Computed values

ZrHfSr2O6 (No. 123) (at 5 GPa) was studied in revPBE (remark: doubtful), where its hole effective mass (harmonic mean over directions) equals 1.225 m0.

Within PBE, In2AlBZrO6 (No. 160) is found to have a hole effective mass (harmonic mean over directions) of 1.130 m0.

Within LDA, LiAlNCl (R3m) (remark: doubtful) is found to have a hole effective mass (harmonic mean over directions) of 1.100 m0.

Within PBE, Ba2Sb2O5 (No. 14) (-1% biaxial strain in the (001) plane) (remark: doubtful) is found to have a hole effective mass (harmonic mean over directions) of 1.280 m0.

Zn3HgCdTe5 (No. 8) (+3% uniaxial strain along [001]) was studied in PBEsol, where its hole effective mass (harmonic mean over directions) equals 0.112 m0, its strain energy equals 2.898 meV per atom and its uniaxial stress (tension positive) equals 1.079 GPa.

NaYZr2O6 (Amm2) (at 3 GPa) was studied in r²SCAN+D3(BJ), where its hole effective mass (harmonic mean over directions) equals 1.657 m0.

CaCdMg2Se4 (No. 8) (on the lattice of Mg2CdCaS4) was studied in SCAN, where its hole effective mass (harmonic mean over directions) equals 0.612 m0.

Within PBE, CdLiF3 (No. 221) (remark: doubtful) is found to have a hole effective mass (harmonic mean over directions) of 2.398 m0.

A freestanding sheet of SnI2 was studied in PBE, where its hole effective mass (harmonic mean over directions) equals 1.026 m0.

In2ClI (Amm2) (-0.75% uniaxial strain along [010]) was studied in LDA, where its hole effective mass (harmonic mean over directions) equals 0.218 m0, its strain energy equals 0.085 meV per atom and its uniaxial stress (tension positive) equals -0.119 GPa.

Within PBE, AlScLa2O6 (No. 87) (at 4 GPa) is found to have a hole effective mass (harmonic mean over directions) of 0.983 m0.

CaNa2NI (No. 123) was studied in mBJ, where its hole effective mass (harmonic mean over directions) equals 0.793 m0.